tetragonal Ba2Pd3ZnSb4 (space group P-4m2, #115) was studied in r2SCAN+rVV10, where its principal component of the electric field gradient at the barium site equals -3.32 ×10²¹ V/m², its EFG asymmetry parameter η at the Ba site equals 0.87, its absolute value of eQV_zz/h at the barium nucleus equals 18.9 MHz, its highest Ba NQR frequency equals 10.6 MHz, its principal component of the electric field gradient at the zinc site equals -0.96 ×10²¹ V/m² and its EFG asymmetry parameter η at the Zn site equals 0.00.

orthorhombic Cs2RbTiBr6 (space group Pmmn, #59) was studied in r2SCAN+U+rVV10, where its principal component of the electric field gradient at the cesium site equals 3.05 ×10²¹ V/m², its EFG asymmetry parameter η at the Cs site equals 0.05, its absolute value of eQV_zz/h at the cesium nucleus equals 0.253 MHz, its highest Cs NQR frequency equals 0.054 MHz, its principal component of the electric field gradient at the rubidium site equals 1.62 ×10²¹ V/m² and its EFG asymmetry parameter η at the Rb site equals 0.54.

Within r2SCAN meta-GGA, monoclinic Zr6NbRh2 (space group C2/m, #12) is found to have a principal component of the electric field gradient at the niobium site of 6.91 ×10²¹ V/m², an EFG asymmetry parameter η at the Nb site of 0.05, an absolute value of eQV_zz/h at the niobium nucleus of 53.4 MHz, a highest Nb NQR frequency of 8.91 MHz, a principal component of the electric field gradient at the rhodium site of -5.05 ×10²¹ V/m² and an EFG asymmetry parameter η at the Rh site of 0.07.

Within r2SCAN meta-GGA, rhombohedral Rb2HgZr3O8 (space group R3m, #160) is found to have a principal component of the electric field gradient at the zirconium site of 12.2 ×10²¹ V/m², an EFG asymmetry parameter η at the Zr site of 0.53, an absolute value of eQV_zz/h at the zirconium nucleus of 52.1 MHz and a highest Zr NQR frequency of 14.9 MHz.

triclinic NaMg2V3O10 (space group P-1, #2) was studied in r2SCAN meta-GGA, where its principal component of the electric field gradient at the sodium site equals 1.17 ×10²¹ V/m², its EFG asymmetry parameter η at the Na site equals 0.33, its absolute value of eQV_zz/h at the sodium nucleus equals 2.95 MHz and its highest Na NQR frequency equals 1.50 MHz.

Within r2SCAN meta-GGA, FrEuO2 (space group P63/mmc) is found to have a principal component of the electric field gradient at the francium site of -51.5 ×10²¹ V/m², an EFG asymmetry parameter η at the Fr site of 0.00, a principal component of the electric field gradient at the oxygen site of 1.30 ×10²¹ V/m², an EFG asymmetry parameter η at the O site of 0.00, an absolute value of eQV_zz/h at the oxygen nucleus of 0.806 MHz and a highest O NQR frequency of 0.242 MHz.

tetragonal KLi2SrH5 (space group P4/mmm, #123) was studied in r2SCAN meta-GGA, where its principal component of the electric field gradient at the potassium site equals 1.71 ×10²¹ V/m², its EFG asymmetry parameter η at the K site equals 0.00, its absolute value of eQV_zz/h at the potassium nucleus equals 2.49 MHz, its highest K NQR frequency equals 1.24 MHz, its principal component of the electric field gradient at the lithium site equals -0.015 ×10²¹ V/m² and its EFG asymmetry parameter η at the Li site equals 0.00.

Within r2SCAN meta-GGA, orthorhombic Ca2MnGaS5 (space group Cmc21, #36) is found to have a principal component of the electric field gradient at the manganese site of -3.20 ×10²¹ V/m², an EFG asymmetry parameter η at the Mn site of 0.86, an absolute value of eQV_zz/h at the manganese nucleus of 25.5 MHz, a highest Mn NQR frequency of 6.90 MHz, a principal component of the electric field gradient at the gallium site of -4.22 ×10²¹ V/m² and an EFG asymmetry parameter η at the Ga site of 0.69.

Within r2SCAN meta-GGA, Fr2AgF8 (space group I4/mmm) is found to have a principal component of the electric field gradient at the francium site of 1.23 ×10²¹ V/m², an EFG asymmetry parameter η at the Fr site of 0.01, a principal component of the electric field gradient at the silver site of -16.1 ×10²¹ V/m² and an EFG asymmetry parameter η at the Ag site of 0.00.

monoclinic ScCoZn11 (space group C2/m, #12) was studied in r2SCAN meta-GGA, where its principal component of the electric field gradient at the scandium site equals -1.69 ×10²¹ V/m², its EFG asymmetry parameter η at the Sc site equals 0.09, its absolute value of eQV_zz/h at the scandium nucleus equals 9.01 MHz, its highest Sc NQR frequency equals 1.93 MHz, its principal component of the electric field gradient at the cobalt site equals 2.15 ×10²¹ V/m² and its EFG asymmetry parameter η at the Co site equals 0.67.

orthorhombic LaNi2ZnAl4 (space group Immm, #71) was studied in r2SCAN meta-GGA, where its principal component of the electric field gradient at the lanthanum site equals 14.1 ×10²¹ V/m², its EFG asymmetry parameter η at the La site equals 0.11, its absolute value of eQV_zz/h at the lanthanum nucleus equals 70.4 MHz, its highest La NQR frequency equals 15.1 MHz, its principal component of the electric field gradient at the nickel site equals 1.91 ×10²¹ V/m² and its EFG asymmetry parameter η at the Ni site equals 0.34.

Au8Zn2Al (space group C2/m) was studied in r2SCAN meta-GGA, where its principal component of the electric field gradient at the zinc site equals -3.75 ×10²¹ V/m², its EFG asymmetry parameter η at the Zn site equals 0.80, its absolute value of eQV_zz/h at the zinc nucleus equals 11.1 MHz, its highest Zn NQR frequency equals 3.02 MHz, its principal component of the electric field gradient at the aluminum site equals 2.16 ×10²¹ V/m² and its EFG asymmetry parameter η at the Al site equals 0.82.

orthorhombic HfZrNiCu (space group Amm2, #38) was studied in r2SCAN meta-GGA, where its principal component of the electric field gradient at the hafnium site equals 1.95 ×10²¹ V/m², its EFG asymmetry parameter η at the Hf site equals 0.37, its absolute value of eQV_zz/h at the hafnium nucleus equals 159 MHz, its highest Hf NQR frequency equals 33.6 MHz, its principal component of the electric field gradient at the zirconium site equals -2.72 ×10²¹ V/m² and its EFG asymmetry parameter η at the Zr site equals 0.38.

Within r2SCAN meta-GGA, Re2C (space group P63/mmc) is found to have a principal component of the electric field gradient at the rhenium site of -14.8 ×10²¹ V/m², an EFG asymmetry parameter η at the Re site of 0.00, an absolute value of eQV_zz/h at the rhenium nucleus of 693 MHz, a highest Re NQR frequency of 208 MHz, a principal component of the electric field gradient at the carbon site of 0.14 ×10²¹ V/m² and an EFG asymmetry parameter η at the C site of 0.00.

hexagonal La3Pt2In3 (space group P-62m, #189) was studied in r2SCAN meta-GGA, where its principal component of the electric field gradient at the lanthanum site equals 5.11 ×10²¹ V/m², its EFG asymmetry parameter η at the La site equals 0.49, its absolute value of eQV_zz/h at the lanthanum nucleus equals 25.4 MHz, its highest La NQR frequency equals 5.31 MHz, its principal component of the electric field gradient at the indium site equals -9.35 ×10²¹ V/m² and its EFG asymmetry parameter η at the In site equals 0.40.

Within r2SCAN+U, trigonal GdFeTeO6 (space group P-31c, #163) is found to have a principal component of the electric field gradient at the tellurium site of 1.72 ×10²¹ V/m², an EFG asymmetry parameter η at the Te site of 0.02, a principal component of the electric field gradient at the oxygen site of 9.65 ×10²¹ V/m², an EFG asymmetry parameter η at the O site of 0.56, an absolute value of eQV_zz/h at the oxygen nucleus of 5.98 MHz and a highest O NQR frequency of 1.70 MHz.

hexagonal Ra3CoN3 (space group P63/m, #176) was studied in r2SCAN meta-GGA, where its principal component of the electric field gradient at the nitrogen site equals -0.87 ×10²¹ V/m², its EFG asymmetry parameter η at the N site equals 0.75, its absolute value of eQV_zz/h at the nitrogen nucleus equals 0.430 MHz and its highest N NQR frequency equals 0.403 MHz.

tetragonal ZrTi2PtN (space group P4/mmm, #123) was studied in r2SCAN meta-GGA, where its principal component of the electric field gradient at the zirconium site equals -9.44 ×10²¹ V/m², its EFG asymmetry parameter η at the Zr site equals 0.00, its absolute value of eQV_zz/h at the zirconium nucleus equals 40.2 MHz, its highest Zr NQR frequency equals 12.1 MHz, its principal component of the electric field gradient at the titanium site equals -8.91 ×10²¹ V/m² and its EFG asymmetry parameter η at the Ti site equals 0.01.

Within r2SCAN meta-GGA, monoclinic TiIrAu (space group C2/m, #12) is found to have a principal component of the electric field gradient at the titanium site of -1.59 ×10²¹ V/m², an EFG asymmetry parameter η at the Ti site of 0.40, an absolute value of eQV_zz/h at the titanium nucleus of 9.52 MHz and a highest Ti NQR frequency of 2.01 MHz.

Within r2SCAN meta-GGA, rhombohedral Ba2SrBiO6 (space group R-3, #148) is found to have a principal component of the electric field gradient at the barium site of 6.63 ×10²¹ V/m², an EFG asymmetry parameter η at the Ba site of 0.00, an absolute value of eQV_zz/h at the barium nucleus of 37.8 MHz, a highest Ba NQR frequency of 18.9 MHz, a principal component of the electric field gradient at the strontium site of 3.74 ×10²¹ V/m² and an EFG asymmetry parameter η at the Sr site of 0.00.

Within r2SCAN meta-GGA, orthorhombic Ce2HfVN5 (space group Cmc21, #36) is found to have a principal component of the electric field gradient at the hafnium site of 9.73 ×10²¹ V/m², an EFG asymmetry parameter η at the Hf site of 0.79, an absolute value of eQV_zz/h at the hafnium nucleus of 793 MHz, a highest Hf NQR frequency of 159 MHz, a principal component of the electric field gradient at the vanadium site of -4.46 ×10²¹ V/m² and an EFG asymmetry parameter η at the V site of 0.79.

rhombohedral K2SrHgCl6 (space group R3, #146) was studied in r2SCAN+rVV10, where its principal component of the electric field gradient at the strontium site equals 1.57 ×10²¹ V/m², its EFG asymmetry parameter η at the Sr site equals 0.00, its absolute value of eQV_zz/h at the strontium nucleus equals 11.6 MHz and its highest Sr NQR frequency equals 1.93 MHz.

Within r2SCAN meta-GGA, tetragonal Ca2YIn (space group P4mm, #99) is found to have a principal component of the electric field gradient at the yttrium site of -0.15 ×10²¹ V/m², an EFG asymmetry parameter η at the Y site of 0.05, a principal component of the electric field gradient at the indium site of -6.94 ×10²¹ V/m², an EFG asymmetry parameter η at the In site of 0.00, an absolute value of eQV_zz/h at the indium nucleus of 130 MHz and a highest In NQR frequency of 21.6 MHz.

Within r2SCAN+U+rVV10, cubic Cs4LiMn3Br12 (space group Im-3m, #229) is found to have a principal component of the electric field gradient at the cesium site of -0.86 ×10²¹ V/m², an EFG asymmetry parameter η at the Cs site of 0.00, an absolute value of eQV_zz/h at the cesium nucleus of 0.071 MHz, a highest Cs NQR frequency of 0.015 MHz, a principal component of the electric field gradient at the lithium site of 0.00 ×10²¹ V/m² and a principal component of the electric field gradient at the manganese site of -2.78 ×10²¹ V/m².